Computed values

HSE06+rVV10 on r²SCAN+rVV10 geometries predicts that one Sn atom on free-standing monolayer 1H-MoTe2 with O in place of one Te of the upper face (remark: not checked against measurements; from below, a trap on the path costs more to leave; assumes that the spin changes freely) has an E_a for penetration of the sheet from above, from the landing site of 2.73 eV and a through-sheet diffusion barrier from below, starting at the landing site of 2.02 eV. HISS predicts that the N_O defect in a-In-Ga-Zn-O with a cation ratio of In:Ga:Zn = 5:1:3 (on O site, pre-defect bond distances 1.88 Å to Ga and 2.16/2.18/2.23 Å to In) (remark: a learned potential made the glass; not checked against measurements, and a related check on crystals missed; a single hole may be bound too weakly; one site in one model) has an E_CBM - E(+/0) of 0.81 eV, an E_CBM - E(0/−) of 0.81 eV, an E(+/0) - E_VBM of 2.13 eV and an E(0/−) - E_VBM of 2.13 eV. r²SCAN on r²SCAN+rVV10 geometries predicts that one H2O molecule in vitreous Zr2Al2O7 (remark: not checked against measurements; a learned potential made the glass; for the intact gas, which may also react with the glass) has a solution energy at the most stable site (relative to the free gas, negative if bound, median of 5 cells) of -0.41 eV. ωB97M-V with measured sublimation enthalpies and rev-vdW-DF2's formation energy of the solid gives the overall reaction IrF6(g) + (3/2) Al(CH3)3(g) = IrAl(s) + (1/2) AlF3(g) + (9/2) CH3F(g) (remark: this method missed its lab check) a change in enthalpy on reaction, ΔH, at 298 K of -8.68 eV. r2SCAN predicts that Ni1 Sb3 (#204) (after r2SCAN structural relaxation) has a ρ₀λ figure of merit in the constant-mean-free-path approximation of 17.2 ×10⁻¹⁶ Ω m². HSE06 gives a C dangling bond (backed by three C, a C on a Si site of the top layer) near the interface of SiO2 on the polar faces of 4H-SiC (model 4) (0.9 Å into the 4H-SiC from interface 1, the Si face, (0001), of 4H-SiC against SiO2, total charge 0, reaction: C-H + HF → C-F + H2) (remark: one path at one site in one model; an end point may not be fully relaxed; not checked against measurements) an energy of reaction (final minus initial state) of 1.07 eV. r²SCAN-D4//ωB97X-D3(BJ) gives gaseous GaI (name: gallium monoiodide) (remark: not checked against measurements; probably a little low, as the bonds to iodine come out too short) a vertical electron affinity (VEA) of 0.46 eV and a vertical detachment energy of the anion of 0.67 eV. r²SCAN+rVV10 gives the etch step (*Si)3SiH + HBr(g) → (*Si)2SiHBr + *SiH (HBr breaking the Si-Si back bond) on (111) surface of silicon with one H atop every top-layer Si atom (A = 1.15 nm² per surface cell) a length of the newly formed Si-Br bond in the product of 2.26 Å and a length of the newly formed Si-H bond in the product of 1.49 Å. r²SCAN+rVV10 gives an unsupported (001) nanosheet comprising 6 cationic layers of t-HfO2 (P42/nmc) (both surfaces with 2 × (2 F in place of one O) per 25 Å² cell each, indexed to a 3.6 Å × 3.6 Å × 5.2 Å cell) (remark: not checked against measurements; it may have no barrier to the lower form; only metastable) a mean cation–F bond length for 2-coordinate F at the surface of 2.09 Å, an average net atomic charge (Bader) of surface fluorine with 2 cation neighbors of -0.74 e, a mean cation–O bond length for 2-coordinate O at the surface of 1.93 Å and an average net atomic charge (Bader) of surface oxygen with 2 cation neighbors of -1.15 e. r²SCAN with semicore states gives an O atom (bonded to 1 Ga and 2 Zn at 1.79 to 1.95 Å) in a-InGaZnO4 obtained at a quenching rate of 3 K ps⁻¹ (defect-free, melt-quenched sample 4) (remark: such values missed their lab check; a learned potential made the glass) a ¹⁷O quadrupole coupling C_Q (eQV_zz/h) of 3.43 MHz. transition-state theory on optB88-vdW//r²SCAN+rVV10 gives the reaction Hf(NMe2)4 → C8H23HfN4* + H* (by C-H scission; Hf(NMe2)4 = tetrakis(dimethylamido)hafnium) at a full inhibitor layer of butylamine (bound by BuNH2 → C4H10N* + ½ H2; 6.1 per nm²), less one molecule per cell, on clean copper (111) surface (supercell area 1.48 nm², p_gas = 10 Pa) (remark: not checked against measurements; a product has no bond to the surface, and might desorb; assumes that the H is carried off; with estimated vibrations) a common logarithm of the net per-site reaction rate in s⁻¹ at 150 °C, competition from other reactions ignored of -27.8, a common logarithm of the net per-site reaction rate in s⁻¹ at 250 °C, competition from other reactions ignored of -23.5 and a common logarithm of the net per-site reaction rate in s⁻¹ at 350 °C, competition from other reactions ignored of -20.6. r2SCAN gives a Zn atom (neighbours O at 1.96, 2.00, 2.00 and 2.02 Å; H at 1.76 Å; nearest metal Zn at 2.88 Å; 1.76 Å from the defect) at an O vacancy holding two H (charge +1; as two H on metals; the missing O was bonded to 2 In and 2 Zn; nearest metals Zn at 1.9 Å, In at 2.1 Å, In at 2.3 Å, Zn at 3.0 Å and Zn at 3.4 Å) in amorphous ternary oxide containing indium and zinc in a mole ratio of 1 to 2 (remark: a learned potential made the glass; the isotropic part lacks core polarization; this form is never the stable one in HSE06) an a_iso(⁶⁷Zn) of -35.5 MHz, a zinc-67 principal hyperfine parameter A of smallest magnitude of -18.4 MHz, an intermediate-magnitude ⁶⁷Zn A-tensor principal component of -38.1 MHz and a largest-magnitude principal value of the ⁶⁷Zn hyperfine tensor of -50.0 MHz. r2SCAN gives a Ga atom (neighbours O at 1.79, 1.83 and 1.89 Å; H at 1.65 Å; nearest metal Ga at 3.17 Å; 1.65 Å from the defect) at an O vacancy holding one H (charge 0; as H on metal; the missing O was bonded to 2 Ga and 1 Zn; nearest metals Ga at 1.7 Å, Ga at 2.0 Å, Zn at 2.2 Å, Ga at 3.3 Å and Ga at 3.3 Å) in amorphous In-Ga-Zn oxide (In:Ga:Zn = 1:4:1) (remark: a learned potential made the glass; it may ionize in a larger cell; this form is never the stable one in HSE06) an atomic s spin population ρ_s in the PAW sphere of 0.036 electrons, a p-orbital spin population in the atom's PAW sphere of 0.052 electrons and a l = 2 spin population in the atom's PAW augmentation sphere of 0.008 electrons. harmonic transition-state theory on optB88-vdW//rev-vdW-DF2 gives the surface reaction HN(CH3)2_ads → CH3NHCH2_ads + H_ads on single-crystal W(110) (remark: the same calculation in rev-vdW-DF2 missed its lab check on barriers) a log10(k_1/s⁻¹), forward step, T = 200 °C of 6.4, a log10(k_1/s⁻¹), forward step, T = 300 °C of 7.5, a log10(k_1/s⁻¹), forward step, T = 400 °C of 8.2, a log₁₀(k_−1/s⁻¹), reverse step, per site with θ = 1 for each reacting adsorbate, T = 300 °C of 1.4 and a log10 of the reactive uptake coefficient per gas-surface collision at T = 300 °C of 0.0. rev-vdW-DF2 gives TaBr3* on Al-terminated Al3Ta(110) (remark: this method missed its lab check) an E_ads (negative if bound) of -4.22 eV and a formation energy (reference species: Ta(s), HBr(g), H2(g)) of -4.08 eV. PBEsol predicts that migration of the Sb(Si)–Vac(Si) pair in 4H-silicon carbide (#186) (path: the lowest for long-range travel, charge -2) (remark: a rival form or path lies close; the supercell may bias an open shell's anisotropy; not checked against measurements) has a lowest principal value of the elastic dipole difference, saddle point minus orientation-averaged ground state (positive = expansive) of -15.9 eV, a second-largest eigenvalue of the migration dipole tensor P_sad − ⟨P_gs⟩, ground state averaged over its orientations, positive sign for dilation of -4.5 eV and a largest principal value of the saddle-point elastic dipole tensor relative to the orientationally averaged ground-state dipole tensor (positive for lattice expansion) of 10.7 eV. LAK on r²SCAN geometries predicts that 4H-SiC:Sb (P63mc, [Sb] = 3.0×10²¹ cm⁻³, 6.25% of C sites) (neutral impurity under periodic boundary conditions, hexagonal-layer site surrounded by 4 Si, site-symmetry group 3m, cell held at the undoped r2SCAN lattice, without spin-orbit coupling) (remark: not checked against measurements; another form is close in energy, and other methods may prefer it; the valence band edge is ill-defined) has a calculated mean energy of the second-lowest majority-spin impurity band in the gap (above the valence band edge) of 1.02 eV, a calculated bottom of the second-lowest majority-spin impurity band in the gap (above the valence band edge) of 0.060 eV, a calculated top of the second-lowest majority-spin impurity band in the gap (above the valence band edge) of 1.87 eV, a filling of the second-lowest majority-spin impurity band in the gap of 100 %, a share on Sb of the second-lowest majority-spin impurity band in the gap of 43 % and a percentage of the second-lowest-energy majority-spin dopant-induced gap band residing on atoms next to antimony of 20 %. r2SCAN gives an O atom (bonded to 1 In and 2 Ga; 3.38 Å from the defect) at interstitial H (charge -1; as a hydroxyl; nearest metals Zn at 2.6 Å, In at 2.6 Å, In at 2.7 Å, Ga at 2.8 Å and Ga at 3.1 Å) in amorphous phase of In-Ga-Zn-O with 4:2:3 cation stoichiometry (remark: not checked against measurements; a learned potential made the glass; it may ionize in a larger cell; metals trap two of the electrons, and in HSE06 such forms are almost never as stable as charge +1; without the cell's charged background, about 0.2 eV higher per unit of positive charge; with the core hole its sign may differ) an initial-state O 1s binding energy relative to the average for oxygen in the defect-free film of 0.18 eV and an initial-state O 1s core-level binding energy shift relative to the same atom in the defect-free structure of -0.01 eV. rev-vdW-DF2//r²SCAN+rVV10 predicts that the etch step *Ti + *OH + HF(g) + HF(g) → *Ti-F + HF(g) + H2O(g) (HF turning OH into H2O, with a second HF as the proton's relay) on hydroxylated anatase TiO2(001) surface with 4.7 terminal OH per square nanometre (A = 1.28 nm² per surface cell) (remark: not checked against measurements) has a joint adsorption energy of both molecules prior to reaction, with negative values for bound states of -1.20 eV and a reaction energy ΔE = E(separated products) − E(separated reactants), best site found of -0.43 eV. RPBE on r²SCAN+rVV10 geometries gives a single K atom on free-standing graphene with a six-atom hole (one ring) (remark: not checked against measurements; leaving the opening costs more) a through-sheet diffusion barrier from where the atom lands of 0.19 eV. r²SCAN ΔSCF on r²SCAN+rVV10 geometries predicts that an O atom (bonded to H and O) of intact adsorbed H2O2 on pristine (001) facet of C54-type TiSi2 (surface coverage 0.64 nm⁻²) (remark: not checked against measurements; the thin slab distorts; the surface is metastable, as it has a lower form; at best metastable, as a reacted form is lower) has a ΔBE(O 1s) vs. O bonded to H and O in H2O2(g), adsorbate-free work function added of -5.73 eV, an initial-state part of the O 1s shift (relative to O bonded to H and O in gaseous H2O2, after adding the adsorbate-free surface's work function) of 0.25 eV and a final-state (screening) part of the O 1s shift (relative to O bonded to H and O in gaseous H2O2, after adding the adsorbate-free surface's work function) of -5.98 eV. LAK gives Zr9Ni11 (I4/m) (r2SCAN structure) a (ρ₀λ)_a, constant mean free path of 26.3 ×10⁻¹⁶ Ω m², a product of bulk resistivity and electron mean free path for current along c, with constant mean free path of 25.5 ×10⁻¹⁶ Ω m² and a resistivity-mean free path product ρλ in the constant-λ approximation (from the orientationally averaged conductivity) of 26.1 ×10⁻¹⁶ Ω m². RPBE//rev-vdW-DF2 gives the reaction Ru(PhEt)* + O* → Ru(cyclo[C(CHCH3)CHCHCHCHCH])* + OH* on Ru(0001) (PhEt: ethylbenzene) (remark: the barrier may be too low, as DFT didn't follow the whole path) a reaction barrier referenced to the separately adsorbed reactants of 1.40 eV. harmonic transition-state theory on optB88-vdW//rev-vdW-DF2 gives the reaction SiH2CH2CHCH2* → CH2CHCH2* + SiH2* on Si-terminated CoSi2(111) (remark: the same calculation in rev-vdW-DF2 missed its lab check on barriers) a log10(k_1/s⁻¹), forward step, T = 200 °C of 11.0, a log10(k_1/s⁻¹), forward step, T = 300 °C of 11.5, a log10(k_1/s⁻¹), forward step, T = 400 °C of 11.9 and a log₁₀(k_−1/s⁻¹), reverse step, per site with θ = 1 for each reacting adsorbate, T = 300 °C of 10.7.